Computed values

1. Nb-W compound NbW2 [I4/mmm], (100) facet, t_film = 8.0 Å: PET-OMAD-S (machine-learned potential) E_surf 3.67 J m-2
2. VMo3N4 (vanadium molybdenum nitride) [P-3m1], neutral Mo-on-vanadium antisite (Mo(V)), 32-atom supercell, referenced to the pure elements: DFT (PBEsol) E_f 1.51 eV